First-principles data

Calculations on the ligand transfer F* + NbCl5 → Cl* + NbFCl4, which hands Cl to a top Hf atom (originally bonded to 5 F and 3 O) on m-HfO2(-111) fluorinated to 18.3 F per nm² (lateral cell area of 1.31 nm²) with r2SCAN+rVV10 (remark: the product has a lower form; the starting site has a lower form; the surface is metastable, as it has a lower form) yield a length of the newly formed Cl-Hf bond in the product of 2.52 Å.

With r2SCAN+rVV10, we obtain for the ligand transfer F* + AlCl(CH3)2 → Cl* + AlF(CH3)2, which hands Cl to a top Hf atom (originally bonded to 6 F) on amorphous HfF4 (1.39 nm² cell) (remark: one site of one small amorphous model) a length of the newly formed Cl-Hf bond in the product of 2.32 Å.